Simulation summary

Crystal; Theory; Remark; Result
hexagonal Ru7B3 (11-20) on top of A15 trichromium silicide (110); r2SCAN+rVV10; -; "work of separation W_sep 6.44 J/m²; minimum distance across the interface d_min 2.07 Å; contact potential difference Φ(film) − Φ(substrate) 0.677 eV"
AlGaN (Al fraction 0.1875)/In0.1875Al0.0625Ga0.75N interface, strained to Al0.1875Ga0.8125N (0001); HSE06 + SOC; -; "CBM of the second layer relative to the first layer -0.652 eV; calculated band gap of the first layer 3.60 eV; calculated band gap of the second layer 2.65 eV"
Pd on Ga2AsSb(110); r2SCAN meta-GGA; -; interfacial energy -2.10 J/m²
Fd-3m LaRh2(110) on Fm-3m Au(111); r2SCAN+rVV10; -; "work of separation W_sep 2.79 J/m²; minimum distance across the interface d_min 2.69 Å; contact potential difference Φ(film) − Φ(substrate) -2.30 eV"
tetragonal zinc germanium phosphide (110)/cubic potassium bromide (110) heterointerface; r2SCAN+rVV10 with HSE06 band edges; -; "VBM of the film relative to the substrate 2.33 eV; CBM of the film relative to the substrate -1.32 eV"
fcc gold (110) on top of hexagonal CaAgP (10-10); r2SCAN+rVV10; this method failed a lab check: work of separation; work of separation W_sep 2.09 J/m²
B1 sodium iodide (100)/cubic strontium titanate (100) heterointerface; r2SCAN+rVV10 with HSE06 band edges; -; "VBM of the film relative to the substrate 1.74 eV; CBM of the film relative to the substrate 2.88 eV"
cubic YMg (100) on top of fcc cobalt (100); r2SCAN+rVV10; -; "work of separation W_sep 2.88 J/m²; minimum distance across the interface d_min 2.57 Å; contact potential difference Φ(film) − Φ(substrate) -1.46 eV"